Simulation summary

HSE06 predicts that chalcopyrite ZnSiAs2 (I-42d) has a calculated direct band gap of 1.77 eV. Experiment gives it a smallest direct gap of 2.13 eV (chalcopyrite, 298 K). HSE06 gives Li3LuBi2 (I-42d, no. 122) a calculated direct band gap of 1.77 eV. HSE06 gives Zr2IBr3 (Cm, no. 8) a calculated direct band gap of 0.97 eV. HSE06 predicts that KBiSI2 (P21/m, no. 11) has a calculated direct band gap of 2.08 eV. HSE06 predicts that TlLaF6 (Pmn21, no. 31) has a calculated direct band gap of 4.98 eV. r2SCAN gives RaSrCrSbO6 (F-43m, no. 216) a calculated direct band gap of 1.25 eV. PBE gives cryolite-type Na3YCl6 a calculated direct band gap of 5.24 eV. HSE06 gives BaCdOS (Pnma, no. 62) a calculated direct band gap of 3.06 eV.